First-principles data

Calculations on Hf₃GeO₈ (space group Pmmm) with PBEsol+U yield a volume of 11.8 Å³/atom.
Calculations on W₂RuPt (space group I4/mmm) with HSE06 yield a volume of 14.8 Å³/atom.